First-principles data

fcc Ag0.5Pd0.5 with random site occupancy was studied in r2SCAN, where its mean QTAIM (Bader) charge of Ag equals 0.11 e and its mean QTAIM (Bader) charge of Pd equals -0.11 e.